Simulation summary

rutile tin dioxide, Ga-for-Sn substitution neighboring a Sb-for-Sn substitution, charge +1, spin 1/2, about Cs symmetry, nucleus: Sn with 6 O at 2.05 to 2.09 Å, 4.72 Å from the atom with the most spin, mean of 2 alike
functional: DD-PBE0 on HSE06 geometries
remark: the isotropic part lacks core polarization
isotropic ¹¹⁹Sn hyperfine coupling constant A$_{iso}$: 18.5 MHz
anisotropic part (A∥ − a)/2 of the ¹¹⁹Sn hyperfine interaction: -1.08 MHz

monoclinic hafnium oxide, In-for-Hf substitution neighboring a Sn-for-Hf substitution, charge 0, spin 1/2, about C1 symmetry, nucleus: Sn with 7 O at 2.03 to 2.44 Å, part of the defect, 5.22 Å from the atom with the most spin
functional: PBEsol on HSE06 geometries
remark: a lower, rearranged state exists; the isotropic part lacks core polarization
isotropic ¹¹⁹Sn hyperfine coupling constant A$_{iso}$: 5.03 MHz
anisotropic part (A∥ − a)/2 of the ¹¹⁹Sn hyperfine interaction: -0.11 MHz